DFT results

Formula; Symmetry; Case; Functional; Remark; Result
the gas-phase ion-pair formation e⁻ + Sc(NMe2)2(OH) → Sc(NMe2)(OH)⁺ + NMe2⁻ + e⁻; -; -; B2GP-PLYP-D3(BJ)//ωB97X-D3(BJ); not checked against measurements; thermodynamic energy threshold E_thr at 0 K 8.89 eV
bilayer of GaSe-type GaInSe2 (Se-Ga-In-Se from the bottom) midway between AbbA BccB and AbbA CaaC stacking; -; site order: bottom to top, uppercase = anion; HSE06-D3(BJ) on r2SCAN+rVV10 geometries; "not checked against measurements; sensitive to the layer spacing, which this method didn't relax"; total energy minus that of the AbbA BccB stacking sequence 26.74 meV per unit cell
In3AlAs4; P-43m, no. 215; Rh_Al, chemically ordered alloy, growth conditions giving the lowest formation energy, Δμ(Rh) = -1.31 eV, Δμ(Al) = -0.99 eV with respect to elemental Rh and Al; r2SCAN+rVV10 with HSE06 band edges; not checked against measurements; "formation energy in the +2 charge state with the Fermi level at the valence band maximum 1.98 eV; formation energy in the +1 charge state with the Fermi level at the valence band maximum 2.21 eV; formation energy in the 0 charge state with the Fermi level at the valence band maximum 2.74 eV; formation energy in the -1 charge state with the Fermi level at the valence band maximum 3.55 eV; formation energy in the -2 charge state with the Fermi level at the valence band maximum 4.99 eV; midgap formation energy 2.72 eV"
indium ad-atom on a free-standing GaSe sheet one layer thick; -; -; dielectric-dependent range-separated hybrid r2SCAN; -; "lowest-energy charge state for a mid-gap Fermi level 1 e; most positive stable charge state 1 e; minimum stable defect charge q_min -1 e"